Simulation summary

The etch step (*Si)2(*SiCl)SiCl + Cl2(g) → (*Si)(*SiCl)SiCl2 + *SiCl (Cl2 breaking the Si-Si back bond) on Cl-terminated Si(100)-(2×1), one Cl per dimer atom (1.18 nm² cell) was studied in rev-vdW-DF2//r²SCAN+rVV10 (remark: not checked against measurements), where its adsorption energy before reaction (negative if bound) equals -0.13 eV and its reaction energy relative to the separated reactants equals -1.42 eV.
The etch step (*O)2SiF2 + HCl(g) → (*O)SiClF2 + *OH (HCl breaking the Si-O back bond) on amorphous SiO2 surface with 4.1 OH nm⁻² (at a site where one Si atom starts bonded to F at 1.58, F at 1.58, O at 1.59, O at 1.61 Å, 1.45 nm² cell) was studied in ωB97M-V//r²SCAN+rVV10 with a CCSD(T) cluster correction (remark: not checked against measurements; one patch of a glass that a learned potential made; one site of one small amorphous model; the reference surface relaxed to a lower form; the surface is metastable, as it has a lower form), where its adsorption energy before reaction (negative if bound) equals -0.31 eV and its reaction energy relative to the separated reactants equals 0.33 eV.
The etch step (*Ge)2GeCl2 + HCl(g) → (*Ge)GeCl3 + *GeH (HCl breaking the Ge-Ge back bond; once the site has reacted with 1 Cl2) on Si0.5Ge0.5(100)-(2×1) with one Cl per dimer atom (at a site where one Ge atom starts bonded to Cl at 2.14, Cl at 2.25, Ge at 2.43, Ge at 2.53 Å, 1.22 nm² cell) was studied in rev-vdW-DF2//r²SCAN+rVV10 (remark: not checked against measurements; includes the strain of a crowded layer; one random arrangement of the alloy), where its adsorption energy before reaction (negative if bound) equals -0.30 eV and its reaction energy relative to the separated reactants equals -0.55 eV.